Calculated properties

With DFT (PBEsol), we obtain for Ba2Al2O5 in C2/m a m_e* of 0.80 m0.

Calculations on ordered InSb0.5P0.5 in P-4m2 with DFT (PBEsol) yield a ΔH_f of -0.09 eV/atom.

Calculations on In2SeCl4 in I4/mmm with HSE06 hybrid DFT yield a mean atomic volume of 32.6 A^3/atom.

With DFT (PBEsol), we obtain for Ga3PO7 in R3m a min. optical phonon freq. at Γ (imag. as negative) of 60.84 cm^-1, an average lattice thermal conductivity at 300 K of 6.624 W/(m K) and a lattice thermal conductivity parallel to c (300 K) of 6.500 W/(m K).

Calculations on stannite-type Cu2CdSiTe4 (+1% isotropic strain within the (001) plane) with GW (G₀W₀@PBEsol) yield a calculated minimum vertical band gap of 0.841 eV.

With r2SCAN meta-GGA, we obtain for Hf4SiP in I422 a resistivity ρ at 300 K of 18.5 μΩ cm.

With DFT-LDA, we obtain for ordered CdSe0.5Te0.5 in P4/nmm a ΔH_f of -0.33 eV/atom.

Calculations on Cs3KAu2AsP in Pm (+2% biaxial strain in the (001) plane, other dimensions held) with DFT-LDA yield a calculated minimum vertical band gap of 0.725 eV.